Computed values

| compound | system | functional | remark | wave number (harmonic) [cm^-1] |
|---|---|---|---|---|
| low-cristobalite SiO2(101) (single-silanol coverage: 4.9 nm⁻²) | band of the bend of OH bonded to Hf and Si (the higher in wavenumber of 2 such; one mode per cell) at the reacting site after the step B-O-H* + Hf(NMe2)4 → B-O-Hf(NMe2)3* + HNMe2 (earlier: BCl3 binds at O-H and loses Cl as HCl, then H2O replaces the grafted group's Cl with OH, releasing HCl (twice)), 1.6 nm² cell | r²SCAN+rVV10 | such values missed their lab check in r2SCAN+rVV10; the product may have lower forms | 938 |